According to DFT-r2SCAN, intermetallic CoNiGa2 (P4/mmm) has a density of electronic states g(E) within roughly 0.4 eV on either side of the Fermi level of 0.305 states/eV per atom, a near-E_F spin polarization of 8.01 % and a largest on-site spin moment of 1.096 Bohr magnetons.

At the WC level, Zr4LiAg (P4/mmm) shows a density of electronic states g(E) within roughly 0.4 eV on either side of the Fermi level of 0.883 states/eV per atom.

According to LAK, intermetallic Rh8CuAu (P4/m) has a density of electronic states g(E) within roughly 0.4 eV on either side of the Fermi level of 1.284 states/eV per atom.

At the r2SCAN+rVV10 level, AlB2-type YB2 shows a density of electronic states g(E) within roughly 0.4 eV on either side of the Fermi level of 0.295 states/eV per atom.

At the DFT-HSE06 level, the molybdenum vanadium carbide MoVC (I-42d) (on the lattice of TiVC) shows a density of electronic states g(E) within roughly 0.4 eV on either side of the Fermi level of 0.527 states/eV per atom.

At the HSEsol+SOC level, Ti8NbVCo2 (I4/mmm) (+3% biaxial strain in the (001) plane, other dimensions held) (remark: doubtful: the cells may be in different spin or electronic states, so their differences needn't come from the stated change) shows a density of electronic states g(E) within roughly 0.4 eV on either side of the Fermi level of 1.134 states/eV per atom.

At the HISS level, Ga6N2P3As (P3m1) (+2% biaxial strain in the (0001) plane) shows a density of electronic states g(E) within roughly 0.4 eV on either side of the Fermi level of 0.021 states/eV per atom, an E_strained − E_unstrained of 9.885 meV atom⁻¹ and an average in-plane stress (tensile positive) of 4.436 GPa.

According to DFT-HSE06, Nb2Ni (Fmmm) has a density of electronic states g(E) within roughly 0.4 eV on either side of the Fermi level of 0.632 states/eV per atom and a maximum zone-centre vibrational frequency of the computational cell of 262.4 1/cm.

According to DFT-PBEsol, intermetallic LiLaCoCu (C2) has a density of electronic states g(E) within roughly 0.4 eV on either side of the Fermi level of 0.561 states/eV per atom and a maximum zone-centre vibrational frequency of the computational cell of 324.3 1/cm.

At the DFT-PBEsol level, intermetallic WNi4 (I4/m) shows a density of electronic states g(E) within roughly 0.4 eV on either side of the Fermi level of 1.007 states/eV per atom and a maximum zone-centre vibrational frequency of the computational cell of 271.7 1/cm.

At the rSCAN level, AlB2-type VB2 shows a density of electronic states g(E) within roughly 0.4 eV on either side of the Fermi level of 0.376 states/eV per atom.

According to r2SCAN+SOC, ordered Ti0.5Zr1.5NbN3 (P-6m2) has a density of electronic states g(E) within roughly 0.4 eV on either side of the Fermi level of 0.383 states/eV per atom.

At the DFT (LDA) level, the gallium aluminum oxide Ga2Al3O8 (C2/m) (+2% biaxial strain in the (010) plane) shows a density of electronic states g(E) within roughly 0.4 eV on either side of the Fermi level of 0.414 states/eV per atom.

At the DFT-PBEsol level, intermetallic Ta2Nb2Au (C2/m) shows a density of electronic states g(E) within roughly 0.4 eV on either side of the Fermi level of 0.917 states/eV per atom, a G_H of 63.30 GPa, a modulus of elasticity (Hill average) of 171.7 GPa, a maximum zone-centre vibrational frequency of the computational cell of 222.0 1/cm, a Ta4Au–Nb4Au mixing energy (I4/m endmembers as reference) of -1.754 meV atom⁻¹ and a Poisson's ratio (Hill) of 0.356.

According to AM05, intermetallic NbIr3 (P63/mmc) has a density of electronic states g(E) within roughly 0.4 eV on either side of the Fermi level of 0.424 states/eV per atom.

At the SG4 level, ordered Zr2Ge0.5Si0.5 (I422) shows a density of electronic states g(E) within roughly 0.4 eV on either side of the Fermi level of 0.585 states/eV per atom.

According to DFT-r2SCAN, Mg9InSn2 (P4/mmm) has a density of electronic states g(E) within roughly 0.4 eV on either side of the Fermi level of 0.359 states/eV per atom.

According to DFT-PBEsol, the gallium zirconium nitride GaZrN2 (C2/m) has a density of electronic states g(E) within roughly 0.4 eV on either side of the Fermi level of 0.246 states/eV per atom.

At the DFT (LDA) level, Ta6Cd3Ag (Amm2) shows a density of electronic states g(E) within roughly 0.4 eV on either side of the Fermi level of 0.574 states/eV per atom.

According to HISS, ordered Mg1.5Cd1.5Zn2Sn (I4/mmm) has a density of electronic states g(E) within roughly 0.4 eV on either side of the Fermi level of 0.292 states/eV per atom.

At the DFT (LDA) level, the silver cadmium bismuth oxide Ag3Cd2BiO6 (C2/m) (-3% biaxial strain in the (010) plane) shows a density of electronic states g(E) within roughly 0.4 eV on either side of the Fermi level of 0.225 states/eV per atom, an E_strained − E_unstrained of 18.80 meV atom⁻¹ and an average in-plane stress (tensile positive) of -6.628 GPa.

At the r2SCAN+rVV10 level, intermetallic MoRu3 (Pm-3m) shows a density of electronic states g(E) within roughly 0.4 eV on either side of the Fermi level of 0.884 states/eV per atom.

According to DFT-PBEsol, Sr3MgO (Pm-3m) has a density of electronic states g(E) within roughly 0.4 eV on either side of the Fermi level of 0.705 states/eV per atom and a maximum zone-centre vibrational frequency of the computational cell of 194.1 1/cm.

According to DFT (LDA), intermetallic Nb3Ru6MnFe2 (Immm) (remark: doubtful: the average over energy may be far from the value at the Fermi level itself, and can even change the other way) has a density of electronic states g(E) within roughly 0.4 eV on either side of the Fermi level of 0.921 states/eV per atom.

According to DFT-PBEsol, TaW3Ni2 (Fmm2) has a density of electronic states g(E) within roughly 0.4 eV on either side of the Fermi level of 0.876 states/eV per atom, a G_H of 140.6 GPa, a modulus of elasticity (Hill average) of 363.4 GPa, a maximum zone-centre vibrational frequency of the computational cell of 360.7 1/cm, a W2Ni–Ta2Ni mixing energy (I4/mcm endmembers as reference) of -9.876 meV atom⁻¹ and a Poisson's ratio (Hill) of 0.292.

According to BEEF-vdW, intermetallic IrGa (Pnma) has a density of electronic states g(E) within roughly 0.4 eV on either side of the Fermi level of 0.630 states/eV per atom.

According to optB88-vdW, Ca2Co4B4ON (Cmmm) has a density of electronic states g(E) within roughly 0.4 eV on either side of the Fermi level of 0.540 states/eV per atom.

According to DFT-PBEsol, ordered Ba0.5Sr0.5In0.25Ga0.75Al (I4mm) has a density of electronic states g(E) within roughly 0.4 eV on either side of the Fermi level of 0.367 states/eV per atom.

According to DFT-PBEsol, intermetallic Cd3Y6Al2In (Immm) has a density of electronic states g(E) within roughly 0.4 eV on either side of the Fermi level of 0.681 states/eV per atom, a G_H of 35.72 GPa, a modulus of elasticity (Hill average) of 90.85 GPa, a Poisson's ratio (Hill) of 0.272, an aggregate compressional wave velocity V_P of 4.397 km s⁻¹ and an aggregate shear-wave velocity V_S of 2.462 km s⁻¹.

At the r2SCAN+SOC level, intermetallic SrAu2ZnAl2 (C2/m) shows a density of electronic states g(E) within roughly 0.4 eV on either side of the Fermi level of 0.302 states/eV per atom.

According to DFT-HSE06, the tungsten silicide WSi2 (Fmmm) has a density of electronic states g(E) within roughly 0.4 eV on either side of the Fermi level of 0.065 states/eV per atom.

At the LDA (VWN) level, MoSi2-type TaNi2 shows a density of electronic states g(E) within roughly 0.4 eV on either side of the Fermi level of 0.498 states/eV per atom.